## monoclinic Pt-Ga compound Pt3Ga4 (C2/m)
r²SCAN results
unscreened Drude plasma energy: 4.95 eV
minimum principal-axis bare plasma energy ħω_p,min: 3.82 eV
ħω of the lowest plasmon: 13.04 eV
−ε1/ε2 at 633 nm: 0.03
solar absorptance of an opaque sample: 39 %
visible light transmittance of a 10 nm film: 25 %

## orthorhombic Nb-Ru-Rh-Pt compound NbRuRhPt (Pmmm)
r²SCAN results
interband contribution to ε2 at 3 eV: 33
interband contribution to ε2 at 5 eV: 8.2

## trigonal barium palladium vanadium oxide (BaPdV2O8) (P-3)
r²SCAN results
B/G ratio: 1.31
vl: 4.38 km s⁻¹
transverse sound velocity: 2.69 km s⁻¹
Debye-averaged speed of sound: 2.97 km s⁻¹
characteristic Debye temperature Θ: 365 K
theoretical minimum κL: 0.93 W/(m K)

## monoclinic lithium bismuth bromide (Li3BiBr6) (C2)
r2SCAN shifted to the HSE06 gap+SOC results
lowest photon energy with direct absorption coefficient α_dir ≥ 1 μm⁻¹: 3.22 eV
calculated absorption threshold measured from the band-gap energy: 0.10 eV
lowest photon energy with direct absorption coefficient α_dir ≥ 10 μm⁻¹: 3.26 eV
589 nm absorption coefficient due to k-conserving transitions: 0.00 per μm
ideal solar cell efficiency η (thickness L = 0.5 μm, direct absorption): 2.6 %

## rhombohedral sodium cerium telluride (NaCeTe2) (R-3m)
r2SCAN+rVV10 results
formation energy from the elements: -1.57 eV per atom

## trigonal potassium gadolinium niobium oxide (K3GdNb2O8) (P-3m1)
r2SCAN shifted to the HSE06 gap results
lowest photon energy with direct absorption coefficient α_dir ≥ 1 μm⁻¹: 5.95 eV
calculated absorption threshold measured from the band-gap energy: 0.10 eV
lowest photon energy with direct absorption coefficient α_dir ≥ 10 μm⁻¹: 6.31 eV
589 nm absorption coefficient due to k-conserving transitions: 0.00 per μm
ideal solar cell efficiency η (thickness L = 0.5 μm, direct absorption): 0.0 %

## NaAgCeCl6 (P-31c)
r2SCAN+rVV10 results
n(Ag 4d) per atom summed over filled states: 9.9
silver 4d band centre (filled states only, valence band top at zero): -1.65 eV
n(Ce 5d) per atom summed over filled states: 1.9
n(Ce 4f) per atom summed over filled states: 1.0
cerium 4f band centre (filled states only, valence band top at zero): -1.60 eV
n(Cl 3p) per atom summed over filled states: 5.4

## Hf4V3Mn5 (Amm2)
r²SCAN results
remark: metallic, and in good metals electrons carry most of the heat
B/G ratio: 1.59
vl: 4.49 km s⁻¹
transverse sound velocity: 2.63 km s⁻¹
Debye-averaged speed of sound: 2.92 km s⁻¹
characteristic Debye temperature Θ: 347 K
theoretical minimum κL: 0.86 W/(m K)

## Sm2Mn3Cu9P7 (P-6)
r²SCAN results
incompressibility: 118 GPa

## tetragonal Rh-Pt-Zn compound RhPt2Zn3 (P4/mmm)
r²SCAN results
reflectivity at 450 nm: 51 %
reflectivity at 550 nm: 59 %
reflectivity at 633 nm: 59 %
reflectivity at 650 nm: 59 %

## monoclinic sodium vanadium fluoride (Na2VF6) (C2/m)
r2SCAN+U results
Js: 0.10 T

## Rb2CaPbBi2 (Ibam)
r2SCAN+rVV10 results
bismuth 6s band centre (filled states only, valence band top at zero): -10.52 eV
n(Bi 6p) per atom summed over filled states: 4.3
bismuth 6p band centre (filled states only, valence band top at zero): -1.83 eV

## orthorhombic Zr-Ir-Zn compound Zr2IrZn (Amm2)
r²SCAN results
electronic density of states N(EF) with SO coupling: 0.61 per eV per atom
E_coh (SOC): 5.39 eV per atom

## monoclinic Cu-Ag-Au compound CuAg2Au6 (C2/m)
r²SCAN results
CIELAB lightness: 86
redness (a*): 6
b* (CIELAB color): 19
C* value in CIELAB color space: 20

## Sn2Mo15S19 (P63/m)
r²SCAN results
NN Mo–S separation: 2.40 Å
NN Sn–S separation: 2.59 Å

## La3Ir7Zn2 (R-3m)
r²SCAN results
⟨V_Bader⟩(La): 19.2 Å3
⟨V_Bader⟩(Ir): 19.6 Å3
⟨V_Bader⟩(Zn): 11.9 Å3

## hexagonal titanium(III) nitride (P6_3/mmc)
r²SCAN results
formation energy from the elements: -1.83 eV per atom
experiment: TiN (Fm-3m): formation enthalpy = -337.86 kJ/mol (298 K)

## tetragonal francium ytterbium iodide (Fr2YbI4) (I4/mmm)
r2SCAN+rVV10 results
average electron effective mass: 0.34 mₑ

## alpha-plumbous oxide (P4/nmm)
r2SCAN+rVV10 results
D_calc: 9.34 g/cm3
experiment: density = 9.3 g/cm³ (litharge (tetragonal))

## tetragonal calcium palladium phosphide (CaPd2P2) (P4/nmm)
r²SCAN results
n(Pd 4d) per atom summed over filled states: 9.2
occupied Pd 4d band center relative to the Fermi level: -3.87 eV
n(P 3p) per atom summed over filled states: 3.8
occupied P 3p band center relative to the Fermi level: -3.96 eV

## tetragonal Y4PSe3 (I4/mmm)
r²SCAN results
elastic tensor component C11: 211 GPa
elastic tensor component C12: 25.7 GPa
elastic tensor component C13: 26.1 GPa
elastic tensor component C33: 180 GPa
elastic tensor component C44: 30.6 GPa
elastic tensor component C66: 30.7 GPa

## Eu(OH)2Br (P21/m)
r2SCAN+rVV10 results
magnetic moment: 1.00 μ_B/atom

## orthorhombic La-Y-Mg compound La5YMg6 (Cmmm)
r²SCAN results
relative change in magnetic moment per unit volumetric strain, (dM/M)/(dV/V): 3.52
bulk modulus (K): 35.0 GPa

## SrZr2N3 (Immm)
r²SCAN results
reflectivity at 450 nm: 23 %
reflectivity at 550 nm: 21 %
reflectivity at 633 nm: 19 %
reflectivity at 650 nm: 19 %

## orthorhombic strontium indium aluminum selenide (Sr2InAlSe5) (Cmc2_1)
r2SCAN+rVV10 results
average electron effective mass: 0.32 mₑ

## tetragonal Ni-Pd-Ag compound NiPd4Ag (P4/mmm)
r²SCAN results
n(Ni 3d) per atom summed over filled states: 8.7
occupied Ni 3d band center relative to the Fermi level: -2.15 eV
n(Pd 4d) per atom summed over filled states: 9.4
occupied Pd 4d band center relative to the Fermi level: -2.53 eV
n(Ag 4d) per atom summed over filled states: 9.8
occupied Ag 4d band center relative to the Fermi level: -4.32 eV

## monoclinic scandium titanium indium carbide (Sc2Ti4In3C3) (C2/c)
r²SCAN results
scandium 3d density of states at the Fermi energy per eV per scandium atom: 0.58
titanium 3d density of states at the Fermi energy per eV per titanium atom: 0.78
indium 5s density of states at the Fermi energy per eV per indium atom: 0.043
indium 5p density of states at the Fermi energy per eV per indium atom: 0.19
carbon 2p density of states at the Fermi energy per eV per carbon atom: 0.057

## Hf2FeIr2CuGa2 (P-4m2)
r²SCAN results
shear elastic modulus: 48.8 GPa
Young's modulus of elasticity: 134 GPa
Poisson ratio: 0.38
D_calc: 13.7 g/cm3
bulk modulus (K): 180 GPa
universal anisotropy index A^U: 1.6

## tetragonal Sc-Pt-In compound ScPt2In7 (I4/mmm)
r²SCAN results
bandgap calculated with spin–orbit coupling (SOC): 0.00 eV

## triclinic strontium copper gallium fluoride (SrCu2GaF8) (P-1)
r²SCAN results
Js: 0.073 T
spin polarization at EF: -100 %

## MnTiSe3 (C2/m)
r²SCAN results
magnetic moment: 0.00 μ_B/atom

## tetragonal calcium silver chloride (CaAgCl4) (I4_1md)
r2SCAN+rVV10 results
in-plane (ab) electron effective mass: 5.2 mₑ
effective electron mass in the c direction: 5.4 mₑ